Computed values

- cobalt monosilicide (space group P2_13), freestanding (100) thin film (t = 1.75 nm), 32 atomic layers, both surfaces Co/Si-terminated and cut 0.87 Å above the next Co/Si plane, T = 300 K, transport along the lower-conductivity in-plane <100> direction: PBEsol + non-self-consistent spin-orbit coupling on rescaled r2SCAN geometries (remark: not checked against measurements; functionals differ widely on its moments) width-normalised ballistic conductance for a chemical potential shift of -0.2 eV 5.14 G₀/nm, width-normalised ballistic conductance for a chemical potential shift of -0.1 eV 4.15 G₀/nm, width-normalised ballistic conductance for a chemical potential shift of +0.1 eV 4.98 G₀/nm, width-normalised ballistic conductance for a chemical potential shift of +0.2 eV 4.18 G₀/nm
- cobalt aluminide (space group Pm-3m), freestanding (110) thin film (t = 0.2 nm), 1-atomic-layer slab, [1-10] transport direction, 300 K: r2SCAN on rescaled PBEsol geometries (remark: not checked against measurements) ballistic conductance per unit width G/W 2.87 G₀/nm, ballistic conductance normalised to cross-sectional area 1.11 ×10¹⁵ S/m², ballistic conductance per unit area relative to bulk 2.94, conductivity relative to bulk at the same constant relaxation time 5.99, majority-spin fraction of the ballistic conductance 78 %
- molybdenum phosphide (space group P-6m2), freestanding (10-10) thin film (t = 0.84 nm), 6 atomic layers thick, inequivalent surfaces, P termination on top, current in the [1-210] direction at 300 K: PBEsol + non-self-consistent spin-orbit coupling on rescaled r2SCAN geometries (remark: not checked against measurements) ballistic conductance per unit width G/W 7.89 G₀/nm, ballistic conductance normalised to cross-sectional area 0.732 ×10¹⁵ S/m², ballistic conductance per unit area relative to bulk 1.17, conductivity relative to bulk at the same constant relaxation time 0.659
- iridium (space group Fm-3m), freestanding (110) thin film (t = 0.68 nm), thickness: 5 atomic layers, top-side adsorbate: ordered Cl at 9.5 atoms/nm², temperature: 300 K, transport direction: [1-10]: r2SCAN meta-GGA (remark: not checked against measurements; magnetic here, unlike the bulk, perhaps spuriously; functionals differ widely on its moments; the adsorbed atoms are so close that they probably repel and overlap) ballistic conductance per unit width G/W 12.2 G₀/nm, ballistic conductance normalised to cross-sectional area 1.39 ×10¹⁵ S/m², ballistic conductance per unit area relative to bulk 0.693, conductivity relative to bulk at the same constant relaxation time 0.497, majority-spin fraction of the ballistic conductance 54 %, ballistic conductance normalised by that of the bare film for the same transport direction 0.948